Calculated properties

compound & functional & remark & result \\
\hline
fcc Pd(111)/hexagonal CuS(0001) junction & r2SCAN+rVV10 & - & work of separation 1.99 J/m²; shortest distance across 2.48 Å \\
hexagonal BN(0001)/β-TeO$_3$(0001) stack & r2SCAN+rVV10 with HSE06 band edges & - & valence offset (film less substrate) 2.78 eV; conduction offset (film less substrate) 5.15 eV \\
tetragonal Ta$_2$B(101)/TiO$_2$(100) (P4$_2$/mnm) & r2SCAN+rVV10 with HSE06 band edges & this method failed a lab check: a barrier's change between two metals on one substrate & electron barrier 0.454 eV; hole barrier 2.92 eV \\
cubic Ca(111)/hexagonal Ti$_3$Se$_4$(10-10) junction & r2SCAN+rVV10 & - & work of separation 1.50 J/m²; shortest distance across 2.75 Å; contact potential -1.65 eV \\
rhombohedral CuGaO$_2$(01-12)/tetragonal Ba$_3$TiS$_5$(001) stack & r2SCAN+rVV10 with HSE06 band edges & - & valence offset (film less substrate) -0.497 eV; conduction offset (film less substrate) -0.260 eV \\
junction between β-(Al$_x$Ga$_{1-x}$)$_2$O$_3$ (x = 0.375) and β-AlIn$_x$Ga$_{1-x}$O$_3$ (x = 0.5), coherently strained to (001)-oriented β-Ga$_2$O$_3$ & a dielectric-dependent hybrid + spin-orbit coupling & - & electron barrier from the first layer into the second -0.455 eV; calculated first layer's gap 5.71 eV; calculated second layer's gap 5.14 eV \\
I4/mmm Ca4Sb2O(001) on Fd-3m Ge(111) & r2SCAN+rVV10 & - & work of separation 1.04 J/m²; shortest distance across 2.82 Å; interface dipole -1.61 eV \\
monolayer Sb$_2$Te$_3$/NiTe$_2$ interface & r2SCAN+rVV10 & - & unrelaxed work of separation 0.316 J/m²; spacing 3.37 Å; work function of the contact 4.65 eV; change of vacuum level on adding the sheet -0.139 eV \\
Ir(001) bonded to ZrO$_2$(110) (polar orthorhombic hafnia type) & r2SCAN+rVV10 with HSE06 band edges & - & electron barrier 2.62 eV \\
Pm-3m HfRu(100) on C2/m Al2O3(100) & r2SCAN+rVV10 & this method failed a lab check: work of separation & work of separation 1.25 J/m² \\
L12 CuAu$_3$(110)/cubic ZnGa$_2$O$_4$(110) junction, fit 2 & r2SCAN+rVV10 & - & shortest distance across 1.89 Å; interface dipole -0.637 eV \\
Ta3Ca on amorphous HfO2 & DFT (r2SCAN) & a learned potential made the glass & work function of the parted electrode 2.78 eV; unrelaxed work of separation 2.71 J/m² \\